| Compound | Case | Functional | Remark | Result |
|---|---|---|---|---|
| thermal ALD of Ni on Ni(111) from Ni(CH2CHCH2)2, then O3 | doses: 10 Pa for 2 s then 100 Pa for 10 s, with 5 s purges | a mean-field microkinetic model on rev-vdW-DF2 (worse than guessing on published processes) | this model missed its lab check; the growth of metal is probably false, as such processes give oxides; may miss an oxide, with no Hubbard U; the model has no sink for the precursor's carbon, so any that stays limits growth; saturation is unsure, as dense layers rebuild the surface; by-products leave only because the model's crowding weakens their binding; unlimited, CVD-like growth from an endless supply of gas, with solid C favoured | net Ni growth per cycle at 300 °C 4.3 atoms/nm²; net Ni growth per cycle at 400 °C 11 atoms/nm² |
| thermal atomic layer deposition of NiSi on the Ni/Si-terminated NiSi(010) surface (axes b < a < c) using Ni(allyl)Cp followed by SiH4 | doses: 10 Pa for 2 s then 100 Pa for 10 s, with 5 s purges | a mean-field microkinetic model on RPBE//rev-vdW-DF2 (worse than guessing on published processes) | this model missed its lab check; growth from the precursor alone may be false; the precursor already loosens a ligand as it lands; the model has no sink for the precursor's carbon, so any that stays limits growth; saturation is unsure, as dense layers rebuild the surface; unlimited, CVD-like growth from an endless supply of gas, off the film's composition, with solid C favoured | net Ni growth per cycle at 400 °C 8.0 atoms/nm²; net Si growth per cycle at 400 °C 16 atoms/nm² |